{"formula": "hydroxylated anatase TiO2(001), with 4.7 terminal OH per nm²", "case": "Ti atom (in C7H11NTi; bonded to N and 5 C, and to 2 O of the surface) of the adsorbed product of the step O-H* + O-Ti(C5H5)(NMe2)2* → (O)2Ti(C5H5)(NMe2)* + HNMe2 (earlier: TiCp(NMe2)3 binds at O-H and loses NMe2 as HNMe2), coverage 0.78 per nm²", "xc": "r2SCAN ΔSCF on r2SCAN+rVV10 geometries", "remark": "not checked against measurements; the real surface's full reconstruction is left out; the product may have lower forms; less sure for a transition metal in a compound", "core-level Ti 2p3/2 binding-energy shift (relative to Ti bonded to 3 N and 5 C in gaseous TiCp(NMe2)3) [eV]": 1.19, "initial-state part of the Ti 2p3/2 shift (relative to Ti bonded to 3 N and 5 C in gaseous TiCp(NMe2)3) [eV]": 1.89, "final-state (screening) part of the Ti 2p3/2 shift (relative to Ti bonded to 3 N and 5 C in gaseous TiCp(NMe2)3) [eV]": -0.70}